formula; system; theory; remark; result
dissociative attachment of a free electron to an isolated SeS molecule to form Se⁻ and S; -; PBE0-D3(BJ)//ωB97X-D3(BJ); not checked against measurements; 0 K thermochemical limit for the reaction 1.98 eV
Mo(110), with half a layer of O in threefold hollows (2×1); "F atom (bonded to Hf, and to Mo of the surface; one of 2 alike) of intact adsorbed HfF4, coverage 0.89 per nm²"; PBEsol ΔSCF on r²SCAN+rVV10 geometries; not checked against measurements; ΔEB(F 1s) relative to Hf-bonded F in HfF4 gas with the surface's pre-adsorption work function added -2.91 eV
aqueous Si(CH3)2(NH2)-NHSiH3 + HF2⁻ reaction (Si–N cleavage, SiCN cluster model); explicit solvation by 3 further H2O, 1 mol dm⁻³ etchant, associative mechanism as an alternative to the lowest route found; r²SCAN-D4/SMD//B3LYP-D4; "this method missed its lab check; ωB97M-V's Si-N barriers are far below those from measured etch rates"; Gibbs free energy barrier at 25 °C (largest rise from the reactants or any preceding minimum) 87.4 kJ mol⁻¹
CHCCHCHC on the Si-terminated (021) facet of TiSi2 in the C49 structure (axis convention a < c < b); -; optB88-vdW//rev-vdW-DF2; the same calculation in rev-vdW-DF2 missed its lab check; formation energy referenced to gas-phase CH4 and H2 5.51 eV